Calculated properties

Compound; Symmetry; Theory; Result; experimental value
MoBr2Cl3; P-1; r2SCAN+U+rVV10 with independent particles and r2SCAN+U+rVV10's gap, at long wavelengths; "Δn(ω→0) in the IPA 0.455; long-wavelength refractive index (IPA) 2.98"; -
A-type La2O3; -; r2SCAN with independent particles and HSE06's gap, at long wavelengths; "Δn(ω→0) in the IPA 0.026; long-wavelength refractive index (IPA) 2.04"; refractive index 2.03 (at 589 nm)
MgCu2SiSeS3; Cm; r2SCAN+rVV10 with independent particles and HSE06's gap, at long wavelengths; "Δn(ω→0) in the IPA 0.079; long-wavelength refractive index (IPA) 2.45"; -
CuGeAsS; Pca21; r2SCAN+rVV10 with independent particles and HSE06's gap, at long wavelengths; "Δn(ω→0) in the IPA 0.133; long-wavelength refractive index (IPA) 3.40"; -
stannite InZn2CuS4; -; r2SCAN+rVV10 with independent particles and HSE06's gap, at long wavelengths; "Δn(ω→0) in the IPA 0.026; long-wavelength refractive index (IPA) 2.45"; -
alpha-Bi2O3; P21/c; r2SCAN with independent particles and HSE06's gap, at long wavelengths; "Δn(ω→0) in the IPA 0.107; long-wavelength refractive index (IPA) 2.33"; refractive index 2.45 (monoclinic, at 589 nm, only one index listed)
stannite Cu2CdGeSe4; I-42m; r2SCAN with independent particles and HSE06's gap, at long wavelengths; "Δn(ω→0) in the IPA 0.144; long-wavelength refractive index (IPA) 3.02"; -
stibioclaudetite (SbAsO3); -; r2SCAN with independent particles and HSE06's gap, at long wavelengths; "Δn(ω→0) in the IPA 0.077; long-wavelength refractive index (IPA) 2.07"; -
chalcopyrite ZnGeP2; I-42d; r2SCAN with independent particles and HSE06's gap, at long wavelengths; "Δn(ω→0) in the IPA 0.019; long-wavelength refractive index (IPA) 3.15"; size of the birefringence 0.0397 (single crystal, long-infrared value), refractive index 3.09 (chalcopyrite)
Mg3Te2Se; R-3m; an independent-particle absorption spectrum (r2SCAN, shifted to G0W0's gap); "Δn(ω→0) in the IPA 0.021; polarization anisotropy of the absorption onset 0.17 eV; long-wavelength refractive index (IPA) 2.57; ion-clamped dielectric constant within the independent-particle approximation (IPA) 6.59; calculated absorption onset relative to the band gap 0.84 eV"; -
chalcopyrite InLiSe2; -; r2SCAN with independent particles and HSE06's gap, at long wavelengths; "Δn(ω→0) in the IPA 0.005; long-wavelength refractive index (IPA) 2.34"; InLiSe2 (Pna21): refractive index 2.4331 (single crystal, at 650 nm, middle principal value, as-grown crystal, n_Y)
Ca(N3)2; Fddd; r2SCAN with independent particles and HSE06's gap, at long wavelengths; "Δn(ω→0) in the IPA 0.671; long-wavelength refractive index (IPA) 1.93"; -
rutile TiO2; P42/mnm; r2SCAN with independent particles and HSE06's gap, at long wavelengths; "Δn(ω→0) in the IPA 0.194; long-wavelength refractive index (IPA) 2.44"; size of the birefringence 0.279 (rutile, single crystal, at 650 nm), refractive index 2.903 (rutile, at 589 nm, higher of two principal indices)
beta′-As2Te3; P21/m; r2SCAN+D4 with independent particles and HSE06's gap, at long wavelengths; "Δn(ω→0) in the IPA 0.864; long-wavelength refractive index (IPA) 6.11"; As2Te3 (phase not stated): refractive index 3.8 (film, wavelength 1-8 um)
WBi2O6; Aea2; r2SCAN with independent particles and HSE06's gap, at long wavelengths; "Δn(ω→0) in the IPA 0.054; long-wavelength refractive index (IPA) 2.30"; -
MoNa3O3F3; R3; r2SCAN with independent particles and HSE06's gap, at long wavelengths; "Δn(ω→0) in the IPA 0.182; long-wavelength refractive index (IPA) 1.69"; -
chalcopyrite GaAgSe2; -; r2SCAN with independent particles and HSE06's gap, at long wavelengths; "Δn(ω→0) in the IPA 0.031; long-wavelength refractive index (IPA) 2.67"; size of the birefringence 0.033 (single crystal, negative (ne < no)), refractive index 2.6 (chalcopyrite, mid-infrared)
TiBi2O5; Cmc21; r2SCAN with independent particles and HSE06's gap, at long wavelengths; "Δn(ω→0) in the IPA 0.023; long-wavelength refractive index (IPA) 2.21"; -
HfSiO4; I41/amd; r2SCAN with independent particles and HSE06's gap, at long wavelengths; "Δn(ω→0) in the IPA 0.055; long-wavelength refractive index (IPA) 1.86"; -
Al8GeO14; Pmc21; r2SCAN with independent particles and HSE06's gap, at long wavelengths; "Δn(ω→0) in the IPA 0.003; long-wavelength refractive index (IPA) 1.62"; -
beta-Ga2O3; C2/m; r2SCAN with independent particles and HSE06's gap, at long wavelengths; "Δn(ω→0) in the IPA 0.024; long-wavelength refractive index (IPA) 1.86"; refractive index 1.95 (β, at 589 nm)
Ca3In2O6; Pmc21; r2SCAN with independent particles and HSE06's gap, at long wavelengths; "Δn(ω→0) in the IPA 0.036; long-wavelength refractive index (IPA) 1.91"; -
Ag6BaO4; Pnna; r2SCAN with independent particles and HSE06's gap, at long wavelengths; "Δn(ω→0) in the IPA 0.021; long-wavelength refractive index (IPA) 2.40"; -
Mo2Mg3O7; Cc; r2SCAN+U with independent particles and r2SCAN+U's gap, at long wavelengths; "Δn(ω→0) in the IPA 0.383; long-wavelength refractive index (IPA) 2.43"; -
orthorhombic ZnGeN2; Pna21; r2SCAN with independent particles and HSE06's gap, at long wavelengths; "Δn(ω→0) in the IPA 0.017; long-wavelength refractive index (IPA) 2.23"; ZnGeN2 (Pna21): refractive index 2.46 (film, at 632.8 nm, along c, ellipsometry)
InGeTe3; P-31m; r2SCAN with independent particles and HSE06's gap, at long wavelengths; "Δn(ω→0) in the IPA 0.237; long-wavelength refractive index (IPA) 3.57"; -
InGdO3; P63cm; r2SCAN with independent particles and HSE06's gap, at long wavelengths; "Δn(ω→0) in the IPA 0.006; long-wavelength refractive index (IPA) 1.98"; -
Y4O4S3; Cm; r2SCAN with independent particles and HSE06's gap, at long wavelengths; "Δn(ω→0) in the IPA 0.549; long-wavelength refractive index (IPA) 2.33"; -
orthorhombic Mo3In2O12; -; r2SCAN with independent particles and HSE06's gap, at long wavelengths; "Δn(ω→0) in the IPA 0.008; long-wavelength refractive index (IPA) 1.82"; -
Cd3Ru2O9; P-1; r2SCAN with independent particles and HSE06's gap, at long wavelengths; "Δn(ω→0) in the IPA 0.423; long-wavelength refractive index (IPA) 2.72"; -
In4HgP4S; Cm; r2SCAN+rVV10 with independent particles and HSE06's gap, at long wavelengths; "Δn(ω→0) in the IPA 0.099; long-wavelength refractive index (IPA) 2.98"; -
GePN3; P21; r2SCAN with independent particles and HSE06's gap, at long wavelengths; "Δn(ω→0) in the IPA 0.097; long-wavelength refractive index (IPA) 2.02"; -